We ran BEEF-vdW on rev-vdW-DF2 geometries on an ordered monolayer of the phosphonic acid C6H2F5O3P (R-PO(OH)2 → RPO3H* + ½ H2, R = pentafluorophenyl) on clean aluminum (111) surface (4.15 × 10¹⁴ molecules/cm², 2 per cell) (remark: this kind of calculation missed its lab check; such changes were mostly too negative; a thicker slab binds a little more weakly) and found that its change in work function on coating is -0.13 eV. We ran BEEF-vdW on rev-vdW-DF2 geometries on an ordered monolayer of the alcohol C8H18O (R-OH → RO* + ½ H2, R = octyl) on clean rhodium (111) surface (5.36 × 10¹⁴ molecules/cm², 1 per cell) (remark: this kind of calculation missed its lab check; such changes were mostly too negative) and found that its change in work function on coating is -1.45 eV. We ran BEEF-vdW on rev-vdW-DF2 geometries on an ordered monolayer of the carboxylic acid C8H8O2 (R-COOH → RCOO* + H*, R = benzyl, H* on a surface anion) on pristine (101) face of TiO2 in the anatase structure (3.45 × 10¹⁴ molecules/cm², 2 per cell) (remark: this kind of calculation missed its lab check; such changes were mostly too negative) and found that its change in work function on coating (the step in the vacuum level, with no band bending) is -1.07 eV. We ran BEEF-vdW on rev-vdW-DF2 geometries on an ordered monolayer of the alkyne C14H26 (Si-H* + R-C≡CH → Si-CH=CHR*, R = dodecyl) on (110)-oriented silicon passivated with one hydrogen atom on each topmost atom (4.79 × 10¹⁴ molecules/cm², 2 per cell) (remark: this kind of calculation missed its lab check; such changes were mostly too negative) and found that its change in work function on coating (the step in the vacuum level, with no band bending) is -1.04 eV. We ran rev-vdW-DF2 on an ordered monolayer of the alkyne C10H18 (C-H* + R-C≡CH → C-CH=CHR*, R = octyl) on H-capped diamond(111), each top C atom bonded to exactly one H (5.21 × 10¹⁴ molecules/cm², 2 per cell) (remark: this kind of calculation missed its lab check; such changes were mostly too negative) and found that its change in work function on coating (the step in the vacuum level, with no band bending) is -0.41 eV. We ran r2SCAN+rVV10 on rev-vdW-DF2 geometries on an ordered monolayer of the thiol C6H6S (R-SH → RS* + H*, R = phenyl, H* on a surface anion) on bare tetragonal SrTiO3(001), SrO-ended (3.3 molecules per nm², 1 per cell) (remark: this kind of calculation missed its lab check; such changes were mostly too negative) and found that its change in work function on coating (the step in the vacuum level, with no band bending) is 3.11 eV. We ran r2SCAN+rVV10 on rev-vdW-DF2 geometries on an ordered monolayer of the carboxylic acid C19H38O2 (R-COOH → RCOO* + ½ H2, R = octadecyl) on bare WC(0001), ending in W (4.55 × 10¹⁴ molecules/cm², 1 per cell) (remark: this kind of calculation missed its lab check; such changes were mostly too negative; a carboxylate has bent over, and binds through its carbon too) and found that its change in work function on coating is -0.73 eV. We ran BEEF-vdW on rev-vdW-DF2 geometries on an ordered monolayer of the alcohol C10H5F17O (R-OH → RO* + H*, R = 1H,1H,2H,2H-perfluorodecyl, H* on a surface anion) on clean monoclinic ZrO2(001) (1.86 × 10¹⁴ molecules/cm², 1 per cell) (remark: this kind of calculation missed its lab check; such changes were mostly too negative; the surface may rebuild to a lower form; the reference surface relaxed to a lower form) and found that its change in work function on coating (the step in the vacuum level, with no band bending) is -0.71 eV. When an ordered monolayer of the carboxylic acid C19H38O2 (R-COOH → RCOO* + ½ H2, R = octadecyl) on bare TiN(100) (3.2 molecules per nm², 2 per cell) is calculated with r2SCAN+rVV10 on rev-vdW-DF2 geometries (remark: this kind of calculation missed its lab check; such changes were mostly too negative), the change in work function on coating is 0.27 eV. When an ordered monolayer of the phosphonic acid C6H7O3P (R-PO(OH)2 → RPO3* + H2, R = phenyl) on bare Ta(110) (3.72 molecules per nm², 2 per cell) is calculated with optB88-vdW on rev-vdW-DF2 geometries (remark: this kind of calculation missed its lab check; such changes were mostly too negative; noisy by about 0.05 eV), the change in work function on coating is -2.70 eV. When an ordered monolayer of the carboxylic acid C7H6O2 (R-COOH → RCOO* + H*, R = phenyl, H* on a surface anion) on pristine RuO2(110) (5.1 × 10¹⁴ molecules/cm², 2 per cell) is calculated with rev-vdW-DF2 (remark: this kind of calculation missed its lab check; r2SCAN+rVV10's magnetism here may be an artefact; such changes were mostly too negative; not every molecule is bonded to the surface; protons moved, so the layer isn't quite the equation's product; without spin, though the layer may be magnetic), the change in work function on coating is -1.72 eV. We ran rev-vdW-DF2 on an ordered monolayer of the thiol C12H26S (R-SH → RS* + ½ H2, R = dodecyl) on clean nickel (111) surface (4.81 × 10¹⁴ molecules/cm², 1 per cell) (remark: this kind of calculation missed its lab check; such changes were mostly too negative) and found that its change in work function on coating is -1.59 eV. When an ordered monolayer of the amine C18H39N (R-NH2 → RNH2*, R = octadecyl) on clean palladium (111) surface (5.09 × 10¹⁴ molecules/cm², 1 per cell) is calculated with rev-vdW-DF2 (remark: this kind of calculation missed its lab check; r2SCAN+rVV10's magnetism here may be an artefact; such changes were mostly too negative), the change in work function on coating is -3.26 eV. We ran rev-vdW-DF2 on an ordered monolayer of the amine C6H7N (R-NH2 → RNH2*, R = phenyl) on pristine GaN(10-10) (3.04 × 10¹⁴ molecules/cm², 1 per cell) (remark: this kind of calculation missed its lab check; such changes were mostly too negative; protons moved, so the layer isn't quite the equation's product) and found that its change in work function on coating (the step in the vacuum level, with no band bending) is -1.10 eV. When an ordered monolayer of the carboxylic acid C11H5F17O2 (R-COOH → RCOO* + ½ H2, R = 1H,1H,2H,2H-perfluorodecyl) on clean silver (111) surface (2.78 × 10¹⁴ molecules/cm², 1 per cell) is calculated with r2SCAN+rVV10 on rev-vdW-DF2 geometries (remark: this kind of calculation missed its lab check; such changes were mostly too negative), the change in work function on coating is 1.29 eV. When an ordered monolayer of the thiol C11H24S (R-SH → RS* + ½ H2, R = undecyl) on pristine RuAl(110) (3.99 × 10¹⁴ molecules/cm², 1 per cell) is calculated with rev-vdW-DF2 (remark: this kind of calculation missed its lab check; r2SCAN+rVV10's magnetism here may be an artefact; such changes were mostly too negative), the change in work function on coating is -1.19 eV. We ran BEEF-vdW on rev-vdW-DF2 geometries on an ordered monolayer of the phosphonic acid C6H6F9O3P (R-PO(OH)2 → RPO3H* + H*, R = 1H,1H,2H,2H-perfluorohexyl, H* on a surface anion) on bare monoclinic HfO2(001) (1.9 molecules per nm², 1 per cell) (remark: this kind of calculation missed its lab check; such changes were mostly too negative; the surface may rebuild to a lower form; protons moved, so the layer isn't quite the equation's product; includes a rearrangement of the surface) and found that its change in work function on coating (the step in the vacuum level, with no band bending) is -0.97 eV. We ran rev-vdW-DF2 on an ordered monolayer of the thiol C8H18S (R-SH → RS* + ½ H2, R = octyl) on clean β-Mo2N (001) surface (5.54 × 10¹⁴ molecules/cm², 1 per cell) (remark: this kind of calculation missed its lab check; r2SCAN+rVV10's magnetism here may be an artefact; such changes were mostly too negative) and found that its change in work function on coating is -1.38 eV. We ran rev-vdW-DF2 on an ordered monolayer of the carboxylic acid C7H6O2 (R-COOH → RCOO* + H*, R = phenyl, H* on a surface anion) on pristine AlN(10-10) (2.59 × 10¹⁴ molecules/cm², 2 per cell) (remark: this kind of calculation missed its lab check; such changes were mostly too negative) and found that its change in work function on coating (the step in the vacuum level, with no band bending) is -1.62 eV. When an ordered monolayer of the thiol C11H25NS (R-SH → RS* + ½ H2, R = 11-aminoundecyl) on clean platinum (111) surface (5 × 10¹⁴ molecules/cm², 1 per cell) is calculated with r2SCAN+rVV10 on rev-vdW-DF2 geometries (remark: this kind of calculation missed its lab check; such changes were mostly too negative), the change in work function on coating is -2.83 eV. We ran optB88-vdW on rev-vdW-DF2 geometries on an ordered monolayer of the thiol C12H23F3S (R-SH → RS* + ½ H2, R = 12,12,12-trifluorododecyl) on pristine NiAl(110) (3.46 × 10¹⁴ molecules/cm², 2 per cell) (remark: this kind of calculation missed its lab check; such changes were mostly too negative; noisy by about 0.05 eV) and found that its change in work function on coating is 0.38 eV. When an ordered monolayer of the carboxylic acid C7H6O2 (R-COOH → RCOO* + H*, R = phenyl, H* on a surface anion) on bare wurtzite ZnO(10-10) (3.98 molecules per nm², 2 per cell) is calculated with optB88-vdW on rev-vdW-DF2 geometries (remark: this kind of calculation missed its lab check; such changes were mostly too negative), the change in work function on coating (the step in the vacuum level, with no band bending) is -0.78 eV. We ran optB88-vdW on rev-vdW-DF2 geometries on an ordered monolayer of C6H6O (R-OH → RO* + H*, R = phenyl, H* on a surface anion) on bare rutile GeO2(110) (3.74 molecules per nm², 2 per cell) (remark: this kind of calculation missed its lab check; sensitive to the slab's thickness; such changes were mostly too negative) and found that its change in work function on coating (the step in the vacuum level, with no band bending) is -1.35 eV. We ran BEEF-vdW on rev-vdW-DF2 geometries on an ordered monolayer of the phosphonic acid C6H7O3P (R-PO(OH)2 → RPO3H* + ½ H2, R = phenyl) on clean rhenium (0001) surface (5.08 × 10¹⁴ molecules/cm², 2 per cell) (remark: this kind of calculation missed its lab check; such changes were mostly too negative) and found that its change in work function on coating is -2.61 eV.